## orthorhombic CaInPt(210) surface (Pnma), Pt termination above Ca
r2SCAN results
tensile surface stress averaged over directions: 1.0 N/m

## rhombohedral Bi₆O₁₂Te (R3̄), neutral O vacancy, Wyckoff position 18f (0.04, 0.17, 0.88), in the O-rich limit
r2SCAN results
unrelaxed formation energy: 3.30 eV
change of net moment: 0.0 μB

## monoclinic Ag₂Ca₆Sr(201̄) surface (C2/m), Ca termination above Ca and Ca
r2SCAN results
work function: 2.86 eV

## tetragonal Nb₅P₄Pd₄(100) surface (I4/m), P termination above Nb and NbPd
r2SCAN results
work function: 4.34 eV